DFT results

Formula, Space group, System, observed, Method, Remark, CBM depth below vacuum [eV]
Cs4Cl3Br, I4/mmm, "(100) surface, 3.5 Å film", -, r²SCAN, -, 0.77
(100) NbVO5 surface, P4/nmm, 16.9 Å film, -, r²SCAN, -, 5.84
dizinc stannate (Zn2SnO4), Cmmm, "(110)-oriented surface, 4.8 Å film", Zn2SnO4 (Fd-3m): electron affinity = 4.1 eV, LDA, -, 4.84
Sb2S2Te, R3m, "two-dimensional (2D) nanosheet, 2 layers", -, PBEsol+D3(BJ), doubtful, 3.98